Calculated properties

According to DFT-r2SCAN, CaSiP2 (P212121, orthorhombic) has a volume of 21.5 Å^3/atom.
At the r2SCAN+rVV10 level, the rubidium potassium gold antimonide Rb2KAu3Sb2 (R-3m, rhombohedral) shows a static dielectric constant κ of 17.2.
At the r2SCAN+rVV10 level, AuAlS2 (R-3m) shows a total magnetic moment per atom of 0.00 μ_B/atom.
At the r2SCAN+rVV10, from the optical spectrum level, Li2IrPt intermetallic (P-6m2, hexagonal) (wavelength: 633, thickness: 10) shows a Drude plasma frequency of 6.92 eV.
At the DFT-r2SCAN level, the tantalum nickel hydride Ta2NiH (Cc, monoclinic) shows a total magnetic moment per atom of 0.00 μ_B/atom.
At the r2SCAN+rVV10 level, LiTlC4 (Immm) shows a width of the photon-energy range with indefinite permittivity of 2.09 eV, a C*ab of 2, a L* value of 84, an a* of -1, a CIELAB yellow-blue coordinate b* of 2 and a lowest plasma energy ħω_p over all polarisations of 1.42 eV.
According to DFT-PBE, the titanium niobium mercury carbide Ti2NbHgC (P4/mmm, tetragonal) has a calculated density of 8.58 g/cc, a formation energy with respect to competing phases of 90 meV per atom, a cohesive energy (E_coh) of 5.50 eV/atom and a density of states at the Fermi level of 1.09 per eV per atom.
At the r2SCAN, initial state alone level, PdAuBe intermetallic (P4/mmm, tetragonal) (element: Pd) shows an average Pd 3d5/2 binding energy in the initial-state approximation of 336.03 eV and a maximum Pd 3d5/2 BE difference between sites (initial-state estimate) of 1.71 eV.